Simulation summary

[SG4] (100)-oriented Ag2TeS surface (space group Cmc21, no. 36), d_slab = 11.1 Å (remark: doubtful: it includes the strain energy of another functional's geometry): surface energy = 0.3 J/m2
[WC] Ta7Cr6, film with its surfaces parallel to the (10-11) planes, ~8 Å thick, outermost Cr replaced by W: calculated band gap = 0.0 eV